Simulation summary

Crystal	Space group	Theory	Density of states within about 0.4 eV of the Fermi level [states/eV per atom]
trigonal Pt₂STe₃	P3m1	LDA	0.362